Simulation summary

[PET-MAD-S 1.6 (machine-learned potential)] C1 Hf1 N2 Nb2 (I4/mmm, No. 139): formation energy per atom = -1.19 eV atom⁻¹
[PBE+SOC] Cs2Pb2Cl3Br3 (P-4m2) (remark: doubtful: it includes the strain energy of another functional's geometry): formation energy per atom = -1.57 eV atom⁻¹
[SevenNet-l3i5 (machine-learned potential)] Al4 Co2 Ir1 Ni1 (Pmm2, No. 25): formation energy per atom = -0.74 eV atom⁻¹
[PW91] Al1 La1 O3 (P2_1/m, No. 11) (remark: doubtful: it includes the strain energy of another functional's geometry): formation energy per atom = -3.34 eV atom⁻¹ [observed: La2Al2O6 (R-3c): formation enthalpy -3588 kJ/mol, or -3.7185 eV/atom (298 K)]